Sb₀.₃₇Se₀.₃₃Ge₀.₃ glass by r2SCAN+rVV10 (remark: a learned potential made the glass; this method failed its lab check; its conductivities tend to be low) → κ_AF at 300 K 0.168 W/m-K, thermal diffusivity D at T = 300 K 0.122 mm²/s
amorphous Sb7Te79S14 by r2SCAN+rVV10 (remark: a learned potential made the glass; this method failed its lab check; its conductivities tend to be low) → κ_AF at 300 K 0.147 W/m-K, thermal diffusivity D at T = 300 K 0.126 mm²/s
InWOx glass (In:W = 90:10) by r2SCAN+rVV10 (remark: a learned potential made the glass; this method failed its lab check; its conductivities tend to be low) → κ_AF at 300 K 0.745 W/m-K, thermal diffusivity D at T = 300 K 0.304 mm²/s
InSnGaOx glass (In:Sn:Ga = 39:38:23) by r2SCAN+rVV10 (remark: a learned potential made the glass; this method failed its lab check; its conductivities tend to be low) → κ_AF at 300 K 0.806 W/m-K, thermal diffusivity D at T = 300 K 0.322 mm²/s
C-Si glass (35 at.% Si, balance C, density 2.462 g/cm³) by r2SCAN+rVV10 (remark: a learned potential made the glass; this method failed its lab check; its conductivities tend to be low) → κ_AF at 300 K 1.04 W/m-K, thermal diffusivity D at T = 300 K 0.545 mm²/s
Se₀.₄₈Te₀.₂₉Ge₀.₂₃ glass by r2SCAN+rVV10 (remark: a learned potential made the glass; this method failed its lab check; its conductivities tend to be low) → κ_AF at 300 K 0.123 W/m-K, thermal diffusivity D at T = 300 K 0.102 mm²/s
amorphous Sn62Ga26W12 oxide by r2SCAN+rVV10 (remark: a learned potential made the glass; this method failed its lab check; its conductivities tend to be low) → κ_AF at 300 K 0.710 W/m-K, thermal diffusivity D at T = 300 K 0.300 mm²/s
amorphous Si82Y18 oxide by r2SCAN+rVV10 (remark: a learned potential made the glass; this method failed its lab check; its conductivities tend to be low) → κ_AF at 300 K 0.802 W/m-K, thermal diffusivity D at T = 300 K 0.441 mm²/s
Ti₀.₅₉Ba₀.₄₁O₁.₅₉ glass by r2SCAN+rVV10 (remark: a learned potential made the glass; this method failed its lab check; its conductivities tend to be low) → κ_AF at 300 K 0.603 W/m-K, thermal diffusivity D at T = 300 K 0.290 mm²/s
Sb₀.₃₂Se₀.₃Ge₀.₂₅Ga₀.₁₃ glass by r2SCAN+rVV10 (remark: a learned potential made the glass; this method failed its lab check; its conductivities tend to be low) → κ_AF at 300 K 0.185 W/m-K, thermal diffusivity D at T = 300 K 0.129 mm²/s
amorphous C64Si22N14 at 2.626 g/cm³ by r2SCAN+rVV10 (remark: a learned potential made the glass; this method failed its lab check; its conductivities tend to be low) → κ_AF at 300 K 1.39 W/m-K, thermal diffusivity D at T = 300 K 0.713 mm²/s
amorphous Bi39Ta33Hf28 oxide by r2SCAN+rVV10 (remark: a learned potential made the glass; this method failed its lab check; its conductivities tend to be low) → κ_AF at 300 K 0.648 W/m-K, thermal diffusivity D at T = 300 K 0.286 mm²/s
SnInZnOx glass (Sn:In:Zn = 50:25:25) by r2SCAN+rVV10 (remark: a learned potential made the glass; this method failed its lab check; its conductivities tend to be low) → κ_AF at 300 K 0.789 W/m-K, thermal diffusivity D at T = 300 K 0.315 mm²/s
Ti₀.₆₁Ta₀.₃₃Nb₀.₀₆O₂.₁₉ glass by r2SCAN+rVV10 (remark: a learned potential made the glass; this method failed its lab check; its conductivities tend to be low) → κ_AF at 300 K 0.918 W/m-K, thermal diffusivity D at T = 300 K 0.376 mm²/s
Ti₀.₁₃Te₀.₈₇Ox glass by r2SCAN+rVV10 (remark: a learned potential made the glass; this method failed its lab check; its conductivities tend to be low) → κ_AF at 300 K 0.568 W/m-K, thermal diffusivity D at T = 300 K 0.268 mm²/s
amorphous Al66Zr34 oxide by r2SCAN+rVV10 (remark: a learned potential made the glass; this method failed its lab check; its conductivities tend to be low) → κ_AF at 300 K 1.15 W/m-K, thermal diffusivity D at T = 300 K 0.464 mm²/s